First-principles data

We ran r2SCAN meta-GGA on monoclinic Ta3LuO9 (P2_1/m, monoclinic) (remark: has imaginary modes) and found that its most imaginary phonon frequency is -28 cm⁻¹ and its largest phonon frequency in the Brillouin zone is 961 cm⁻¹.
We ran r2SCAN meta-GGA on ZnGaAlS4 (I-4) and found that its average frequency weighted by the Zn partial VDOS is 146 cm⁻¹, its average frequency weighted by the Ga partial VDOS is 185 cm⁻¹, its average frequency weighted by the Al partial VDOS is 332 cm⁻¹ and its average frequency weighted by the S partial VDOS is 268 cm⁻¹.
We ran r2SCAN meta-GGA on hexagonal SnHgCa (P6_3mc, hexagonal) and found that its SC transition temperature (mu star = 0.10) is 0.00 K and its SC transition temperature (mu star = 0.16) is 0.00 K.
When orthorhombic PtBa3Se2 (Immm, orthorhombic) is calculated with r²SCAN+rVV10, the average frequency weighted by the Ba partial VDOS is 84 cm⁻¹, the average frequency weighted by the Pt partial VDOS is 56 cm⁻¹ and the average frequency weighted by the Se partial VDOS is 112 cm⁻¹.
When Ni3AuSi6 (R-3m) is calculated with r2SCAN meta-GGA, the mean force-constant self-term for Ni is 235 N/m, the mean force-constant self-term for Au is 107 N/m and the mean force-constant self-term for Si is 168 N/m.
We ran r2SCAN meta-GGA on Y4IrIn (F-43m) and found that its F_vib(50 K) is 20 meV atom⁻¹, its F_vib(100 K) is 14 meV atom⁻¹, its F_vib(200 K) is -13 meV atom⁻¹, its F_vib(298 K) is -51 meV atom⁻¹, its F_vib(600 K) is -213 meV atom⁻¹ and its F_vib(1000 K) is -488 meV atom⁻¹.
We ran r2SCAN meta-GGA on trigonal CrCaTeO6 (P-31c, trigonal) and found that its formation energy per atom is -2.05 eV per atom.
When monoclinic Ba2CuP2O8 (C2/m, monoclinic) (at 600 K) is calculated with r2SCAN meta-GGA, the lattice thermal conductivity is 1.5 W/mK, the isotopically pure κ_ph is 1.5 W/mK, the lattice thermal conductivity of a polycrystal with 100 nm grains is 1.3 W/mK, the thermal diffusivity due to phonons is 0.65 mm²/s, the constant-volume heat capacity is 2.28 MJ/(m³ K) and the heat-capacity-weighted anharmonic linewidth (% of frequency) is 5.9.